PBEsol on rescaled r2SCAN geometries predicts that an isolated 1.76 nm thick (11$\bar{2}$0) slab of elemental ruthenium [P6$_{3}$/mmc] (13 monolayers, 300 K, transport along [0001]) (remark: not checked against measurements; functionals differ widely on its moments) has a ballistic Landauer conductance per width of 25.9 G₀/nm, a Sharvin conductance per unit cross section G$_{Sh}$/A of 1.15 ×10¹⁵ S/m², a ballistic G/A as a fraction of the bulk value of 0.678 and an electrical conductivity normalized to the bulk value for the same constant relaxation time of 0.387.
RPBE on rescaled r2SCAN geometries predicts that a free-standing 0.71 nm thick (111) film of Al3Sc [Pm-3m] (3 atomic layers, 300 K, current along [1-21]) (remark: not checked against measurements) has a width-normalized ballistic conductance at ΔE$_{F}$ = -0.2 eV of 5.04 G₀/nm, a width-normalized ballistic conductance at ΔE$_{F}$ = -0.1 eV of 2.87 G₀/nm, a width-normalized ballistic conductance at ΔE$_{F}$ = +0.1 eV of 4.44 G₀/nm and a width-normalized ballistic conductance at ΔE$_{F}$ = +0.2 eV of 4.93 G₀/nm.
RPBE on rescaled r2SCAN geometries gives a free-standing 0.16 nm thick (100) film of Mo [Im-3m] (1 atomic layer, 300 K, current along [001]) (remark: not checked against measurements; the relaxation wasn't fully converged) a ballistic Landauer conductance per width of 3.28 G₀/nm, a Sharvin conductance per unit cross section G$_{Sh}$/A of 1.60 ×10¹⁵ S/m², a ballistic G/A as a fraction of the bulk value of 1.28, an electrical conductivity normalized to the bulk value for the same constant relaxation time of 0.777 and a majority-spin fraction of the ballistic conductance of 70 %.
DFT-r2SCAN predicts that a free-standing 1.12 nm thick (10-10) film of MoP [P-6m2] (8 atomic layers, unlike faces with the top one P-terminated, with 9.7 F atoms/nm² adsorbed in an ordered layer on the top face, 300 K, current along [0001]) (remark: not checked against measurements) has a ballistic Landauer conductance per width of 7.04 G₀/nm, a Sharvin conductance per unit cross section G$_{Sh}$/A of 0.486 ×10¹⁵ S/m², a ballistic G/A as a fraction of the bulk value of 0.662, an electrical conductivity normalized to the bulk value for the same constant relaxation time of 0.390 and a ballistic conductance relative to the clean film along the same crystal direction of 0.873.
PBEsol + non-self-consistent spin-orbit coupling on rescaled r2SCAN geometries predicts that an isolated 0.68 nm thick (110) slab of iridium [Fm$\bar{3}$m] (5-atomic-layer slab, ordered N adsorption on the top side at a coverage of 9.5 × 10¹⁴ atoms/cm², conduction along [001] at 300 K) (remark: not checked against measurements) has a ballistic Landauer conductance per width of 6.88 G₀/nm, a Sharvin conductance per unit cross section G$_{Sh}$/A of 0.786 ×10¹⁵ S/m², a ballistic G/A as a fraction of the bulk value of 0.404 and an electrical conductivity normalized to the bulk value for the same constant relaxation time of 0.151.
DFT-r2SCAN predicts that a free-standing 1.45 nm thick (111) film of Cu [Fm-3m] (7 atomic layers, 300 K, current along [10-1]) (remark: not checked against measurements) has a ballistic Landauer conductance per width of 22.7 G₀/nm, a Sharvin conductance per unit cross section G$_{Sh}$/A of 1.22 ×10¹⁵ S/m², a ballistic G/A as a fraction of the bulk value of 1.04 and an electrical conductivity normalized to the bulk value for the same constant relaxation time of 0.967.
DFT-r2SCAN predicts that an isolated 1.05 nm thick (110) slab of ruthenium monoaluminide [Pm$\bar{3}$m] (5-atomic-layer slab, ordered N adsorption on the top side at a coverage of 7.9 × 10¹⁴ atoms/cm², conduction along [001] at 300 K) (remark: not checked against measurements; magnetic here, unlike the bulk, perhaps spuriously; functionals differ widely on its moments) has a ballistic Landauer conductance per width of 12.0 G₀/nm, a Sharvin conductance per unit cross section G$_{Sh}$/A of 0.883 ×10¹⁵ S/m², a ballistic G/A as a fraction of the bulk value of 0.697, an electrical conductivity normalized to the bulk value for the same constant relaxation time of 0.453, a majority-spin fraction of the ballistic conductance of 50 % and a ballistic conductance relative to the clean film along the same crystal direction of 0.785.
RPBE on rescaled r2SCAN geometries predicts that a free-standing 0.67 nm thick (110) film of Rh [Fm-3m] (5 atomic layers, with 9.8 H atoms/nm² adsorbed in an ordered layer on the top face, 300 K, current along [001]) (remark: not checked against measurements; functionals differ widely on its moments) has a ballistic Landauer conductance per width of 9.94 G₀/nm, a Sharvin conductance per unit cross section G$_{Sh}$/A of 1.13 ×10¹⁵ S/m², a ballistic G/A as a fraction of the bulk value of 0.485, an electrical conductivity normalized to the bulk value for the same constant relaxation time of 0.239 and a ballistic conductance relative to the clean film along the same crystal direction of 0.728.
DFT-PBEsol gives an isolated 1.4 nm thick (110) slab of cobalt monoaluminide [Pm$\bar{3}$m] (7 monolayers, 300 K, transport along [1$\bar{1}$0]) (remark: not checked against measurements) a ballistic Landauer conductance per width of 7.02 G₀/nm, a Sharvin conductance per unit cross section G$_{Sh}$/A of 0.389 ×10¹⁵ S/m², a ballistic G/A as a fraction of the bulk value of 0.893 and an electrical conductivity normalized to the bulk value for the same constant relaxation time of 0.761.
DFT-r2SCAN predicts that an isolated 1.17 nm thick (001) slab of moly disilicide [I4/mmm] (9 atomic layers thick, terminated on each side by Si 1.29 Å above the next Mo plane before relaxation, ordered top-side F adsorption at 9.7×10¹⁴ atoms/cm², [010] transport at 300 K) (remark: not checked against measurements) has a width-normalized ballistic conductance at ΔE$_{F}$ = -0.2 eV of 6.01 G₀/nm, a width-normalized ballistic conductance at ΔE$_{F}$ = -0.1 eV of 5.41 G₀/nm, a width-normalized ballistic conductance at ΔE$_{F}$ = +0.1 eV of 5.29 G₀/nm and a width-normalized ballistic conductance at ΔE$_{F}$ = +0.2 eV of 5.38 G₀/nm.
PBEsol on rescaled r2SCAN geometries predicts that a free-standing 0.43 nm thick (100) film of NiAl [Pm-3m] (3 atomic layers, both faces Al-terminated, 300 K, current along [010]) (remark: not checked against measurements) has a width-normalized ballistic conductance at ΔE$_{F}$ = -0.2 eV of 7.27 G₀/nm, a width-normalized ballistic conductance at ΔE$_{F}$ = -0.1 eV of 7.94 G₀/nm, a width-normalized ballistic conductance at ΔE$_{F}$ = +0.1 eV of 8.58 G₀/nm and a width-normalized ballistic conductance at ΔE$_{F}$ = +0.2 eV of 8.77 G₀/nm.
DFT-r2SCAN gives a free-standing 0.71 nm thick (100) film of CoSi2 [Fm-3m] (5 atomic layers, both faces Si-terminated, 300 K, current along [001]) (remark: not checked against measurements) a width-normalized ballistic conductance at ΔE$_{F}$ = -0.2 eV of 8.05 G₀/nm, a width-normalized ballistic conductance at ΔE$_{F}$ = -0.1 eV of 7.72 G₀/nm, a width-normalized ballistic conductance at ΔE$_{F}$ = +0.1 eV of 8.10 G₀/nm and a width-normalized ballistic conductance at ΔE$_{F}$ = +0.2 eV of 7.77 G₀/nm.